{"compound": "tetragonal Au₃In₄Sn₂", "space_group": "I4̄m2", "system": "neutral interstitial C (Cᵢ), 45-atom host supercell", "method": "HISS", "density of states N(E) averaged over approximately EF ± 0.4 eV [states/eV per atom]": 0.290}
{"compound": "(100) monoclinic Al₂S₃ surface", "space_group": "C2/m", "system": "film thickness 14.9 Å", "method": "HSE06", "valence band maximum below the vacuum level [eV]": 6.87}
{"compound": "Nb3Mo2Ru", "system": "(010) film, about 14 Å thick ({110} on the underlying cubic axes), with Pt for the outermost Ru", "method": "PBEsol", "computed band gap Eg [eV]": 0.00}
{"compound": "(112̄0) trigonal InGaTe surface", "space_group": "P3m1", "system": "film thickness 8.3 Å", "method": "r2SCAN", "⟨dNN⟩ [angstrom]": 2.827, "slab thickness d between the centres of the outermost atoms [angstrom]": 6.512, "minimum interatomic distance [angstrom]": 2.790}
{"compound": "triclinic GaB₄As₃PSb", "space_group": "P1", "method": "HSE06", "calculated density [g/cm^3]": 5.255, "⟨dNN⟩ [angstrom]": 2.083, "lattice parameter a [angstrom]": 5.009, "b [angstrom]": 6.085, "c lattice constant [angstrom]": 6.098, "average distance d_avg from P to the 3 nearest atoms [angstrom]": 1.983}
{"compound": "triclinic V₂Pd₈As", "space_group": "P1̄", "system": "Au atom occupying a Pd lattice site (Au_{Pd}) (next to 1 As), 1-in-24 replacement", "method": "r2SCAN", "lattice parameter a [angstrom]": 4.105, "b [angstrom]": 5.402, "c lattice constant [angstrom]": 8.233, "⟨dNN⟩ at the dopant site [angstrom]": 2.625, "relative change in volume per atom [%]": 0.688}
{"compound": "orthorhombic NbPd₇", "space_group": "Fmmm", "method": "r2SCAN", "calculated density [g/cm^3]": 11.50, "⟨dNN⟩ [angstrom]": 2.744, "average distance d_avg from Nb to the 12 nearest atoms [angstrom]": 2.750}
{"compound": "monoclinic Hf₃S₄Te₂", "space_group": "C2/m", "method": "rVV10", "remark": "doubtful: the average over energy may be far from the value at the Fermi level itself, and can even change the other way", "density of states N(E) averaged over approximately EF ± 0.4 eV [states/eV per atom]": 0.185}
{"compound": "Nb2Ti3C5", "space_group": "C2/m", "method": "HISS", "computed band gap Eg [eV]": 0.00}
{"compound": "PtSi4P4", "space_group": "P1", "system": "As substituting for P (site 3 of 4), 12.5% As", "method": "r2SCANh", "remark": "doubtful", "computed largest spacing between adjacent energy levels near the Fermi level [eV]": 0.546, "computed energy of the lowest unoccupied state relative to the highest occupied state [eV]": 0.546}
{"compound": "Mg14NbCu", "space_group": "P-6m2", "system": "neutral H interstitial, 48-atom cell, from the pure elements", "method": "HSE06", "remark": "doubtful: it includes the strain energy of another functional's geometry", "E_form [eV]": -0.31}
{"compound": "PdAl", "space_group": "P213", "system": "Ga substituting for Al, 1 in 16", "method": "HSE06", "remark": "doubtful: it includes the strain energy of another functional's geometry", "substitutional energy [eV]": 0.51}
{"compound": "orthorhombic SrLaPd₂As₂", "space_group": "Imm2", "method": "r2SCAN", "calculated density [g/cm^3]": 7.102, "⟨dNN⟩ [angstrom]": 2.750, "lattice parameter a [angstrom]": 4.335, "b [angstrom]": 16.86, "c lattice constant [angstrom]": 7.542, "average distance d_avg from La to the 12 nearest atoms [angstrom]": 3.269}
{"compound": "AlB2", "space_group": "P6/mmm", "system": "Rh substituting for Al, 1 in 18", "method": "BEEF-vdW", "remark": "doubtful", "substitutional energy [eV]": 0.34}
{"compound": "TaMo₂S₆", "system": "neutral Mo vacancy defect (VMo) (site 1 of 2) in a sheet, 27-atom host supercell", "method": "LDA", "work function [eV]": 6.07}
{"compound": "orthorhombic In₈N₃As₅", "space_group": "Pmm2", "system": "Se atom occupying an As lattice site (SeAs) (site 1 of 3), 1-in-10 replacement", "method": "HSE06", "computed energy of the lowest unoccupied state relative to the highest occupied state [eV]": 0.000}
{"compound": "monoclinic GeSSe", "space_group": "P2₁/c", "method": "LDA", "remark": "doubtful", "harmonic mean of the directional hole effective masses [mₑ]": 0.698}
{"compound": "triclinic Ni₂SeTe₂", "space_group": "P1̄", "method": "LDA", "density of states N(E) averaged over approximately EF ± 0.2 eV [states/eV per atom]": 0.658}
{"compound": "tetragonal MoO₃", "space_group": "P4/nmm", "method": "r2SCAN", "calculated density [g/cm^3]": 4.213, "⟨dNN⟩ [angstrom]": 1.798, "lattice parameter a [angstrom]": 5.261, "c lattice constant [angstrom]": 4.099, "average distance d_avg from Mo to the 5 nearest atoms [angstrom]": 1.854, "measured": "MoO3 (orthorhombic, Pnma): density = 4.71 g/cm³"}
{"compound": "monoclinic Ta₇WC₄", "space_group": "Pm", "system": "vanadium atom occupying a Ta lattice site (site 5 of 7), 1-in-14 replacement", "method": "PBEsol", "substitutional energy [eV]": 0.39}
{"compound": "tetragonal NbRuCu", "space_group": "I4mm", "method": "r2SCAN", "V/N [Å^3/atom]": 14.5}
{"compound": "monoclinic Ca₅As₄P₄", "space_group": "C2/m", "method": "LDA", "electron band mass [mₑ]": 0.47}
{"compound": "orthorhombic VW₂Si₆", "space_group": "C222", "method": "r2SCAN+SOC", "remark": "doubtful: it includes the strain energy of another functional's geometry", "ΔEf [eV/atom]": -0.32}
{"compound": "(110) cubic BaNiSn surface", "space_group": "P2₁3", "system": "film thickness 9.7 Å", "method": "SG4", "remark": "doubtful: it includes the strain energy of another functional's geometry", "surface formation energy [J m-2]": 0.79}
{"compound": "tetragonal W₃Mo₅", "space_group": "P4mm", "system": "Pb atom occupying a Mo lattice site (PbMo) (site 2 of 4), 1-in-20 replacement", "method": "r2SCAN", "density of states N(E) averaged over approximately EF ± 0.4 eV [states/eV per atom]": 0.501}
{"compound": "MgZnO2", "space_group": "P3m1", "system": "Sn substituting for Zn, 1 in 9", "method": "PBEsol", "substitutional energy [eV]": 1.55}
{"compound": "orthorhombic Cs₂Sb", "space_group": "Pnma", "system": "neutral Sb vacancy defect (VSb) (11-fold site), 48-atom host supercell", "method": "r2SCAN+rVV10", "remark": "doubtful: the result may have an error that comes from the set-up or the analysis", "largest local magnetic moment (spin contribution) [Bohr magnetons]": 0.060}
{"compound": "monoclinic Mg₃Y₂Si₃N₈", "space_group": "Pm", "system": "Sn atom occupying a Si lattice site (SnSi) (site 2 of 2), 1-in-6 replacement", "method": "r2SCAN", "lattice parameter a [angstrom]": 4.936, "b [angstrom]": 6.580, "c lattice constant [angstrom]": 6.181, "mean dopant-site bond length (CN = 4) [angstrom]": 2.037, "relative change in volume per atom [%]": 3.713}
{"compound": "MgGa2", "space_group": "Fd-3m", "system": "neutral Mg vacancy, 48-atom cell", "method": "HSE06", "remark": "doubtful", "density of states N(E) averaged over approximately EF ± 0.4 eV [states/eV per atom]": 0.382}
{"compound": "MgIr2Zn6", "space_group": "R-3m", "system": "(11-20) surface, 7.3 Å film", "method": "HSE06", "remark": "doubtful: it includes the strain energy of another functional's geometry", "surface formation energy [J m-2]": 1.06}
{"compound": "trigonal GaBN₂", "space_group": "P3m1", "method": "PBEsol", "direction-averaged optical dielectric constant": 5.460, "direction-averaged n(0)": 2.337, "ne − no": 0.085}
{"compound": "monoclinic Cs₂SrSn₂Se₄", "space_group": "C2/m", "method": "PET-MAD-S 1.6 (machine-learned potential)", "V/N [Å^3/atom]": 35.5}